Simulation summary

## T′-La2CuO4, applied [001]–[110] shear of +1.8%
PBEsol+DMFT results
highest long-lived on-site d-electron moment in the paramagnetic (PM) phase: 0.154 Bohr magnetons
instantaneous d-shell moment (maximum over sites): 0.729 Bohr magnetons
mass enhancement factor: 1.463